Calculated properties

Ni10Pd6B (Im-3m), (111)-oriented surface, slab: large
functional: r2SCAN meta-GGA
r²SCAN adsorption energy of NH3: -1.33 eV